Simulation summary

NiS₂O₆ (space group No. 146) | DFT-HSE06 | max abs(m) in Ni atomic spheres: 1.76 μB